Simulation summary

optB88-vdW//r²SCAN+rVV10 predicts that the reaction HfCl4 → HfCl3* + Cl* at a full inhibitor layer of butylamine (bound by BuNH2 → C4H10N* + ½ H2; 6.1 per nm²) on Cu (111), bare (1.48 nm² cell) (remark: not checked against measurements; an inhibitor lifts off the surface, over an unknown barrier; from a constrained structure, not a true saddle; includes a rearrangement of the surface; the inhibitors move aside, over an unknown barrier; the top may be a constrained point on the way into the layer) has a transition-state level, with the zero of energy at the separated reactants of 0.53 eV and a ΔE_TS, inhibited minus uninhibited surface, each at its best site of 1.23 eV.
optB88-vdW//r²SCAN+rVV10 predicts that the reaction RuCpEt(CO)2 → Ru(C5H5)Et(CO)* + CO* (RuCpEt(CO)2 = dicarbonyl(cyclopentadienyl)(ethyl)ruthenium) at a full inhibitor layer of acetic acid (bound by AcOH → C2H3O2* + ½ H2; 5.6 per nm²), less one molecule per cell, on bare TiN(100) (1.78 nm² cell) (remark: not checked against measurements) has a transition-state level, with the zero of energy at the separated reactants of 0.50 eV, an activation barrier relative to the adsorbed state of 1.86 eV, a ΔE_TS, inhibited minus uninhibited surface, each at its best site of 0.99 eV and a ΔE, separated reactants → adsorbed products of 0.33 eV.
optB88-vdW//r²SCAN+rVV10 gives the reaction O-[C3H9Si]* + Y(MeCp)3 → O-Y(MeCp)2* + [C3H9Si]MeCp (Y(MeCp)3 = tris(methylcyclopentadienyl)yttrium) at a full inhibitor layer of (dimethylamino)trimethylsilane (bound by SiMe3(NMe2) + H* → SiC3H9* + C2H7N; 2.8 per nm²) on a-SiO₂ with an OH site density of 4.1 sites/nm² (1.45 nm² cell) (remark: not checked against measurements; a higher saddle may lie on the way; one patch of a glass that a learned potential made; the slab has a lower form) a transition-state level, with the zero of energy at the separated reactants of 2.55 eV and an activation barrier relative to the adsorbed state of 3.59 eV.
rev-vdW-DF2//r²SCAN+rVV10 gives the reaction [C4H9S]* + HfCl4 → Cl* + [C4H9S]HfCl3* at a full inhibitor layer of butanethiol (bound by BuSH + OH* → C4H9S* + H2O; 3.8 per nm²) on hydroxylated monoclinic HfO2(-111), with 2.3 terminal OH and 2.3 bridging OH per nm² (1.31 nm² cell) (remark: not checked against measurements; the top may be a constrained point on the way into the layer; the top of the way in, as none of the reaction's own was located) a transition-state level, with the zero of energy at the separated reactants of -0.16 eV.
optB88-vdW//r²SCAN+rVV10 predicts that the reaction [C4H9S]* + MoO2Cl2 → Cl* + [C4H9S]MoO2Cl at a full inhibitor layer of butanethiol (bound by BuSH → C4H9S* + ½ H2; 5.7 per nm²), less one molecule per cell, on Ru(0001) with a (2×2) overlayer of 0.25 ML O in hcp hollow sites (1.76 nm² cell) (remark: not checked against measurements; the reference layer relaxed to a lower form; the top may be a constrained point on the way into the layer) has a transition-state level, with the zero of energy at the separated reactants of -0.01 eV.
rev-vdW-DF2//r²SCAN+rVV10 gives the reaction [C4H9S]* + Mo(cht)(CO)3 → [C4H9S]Mo(cht)(CO)2* + CO (Mo(cht)(CO)3 = tricarbonyl(cycloheptatriene)molybdenum) at a full inhibitor layer of butanethiol (bound by BuSH → C4H9S* + ½ H2; 6.1 per nm²) on W (110), bare (1.48 nm² cell) (remark: not checked against measurements; from a constrained structure, not a true saddle) a transition-state level, with the zero of energy at the separated reactants of 7.93 eV.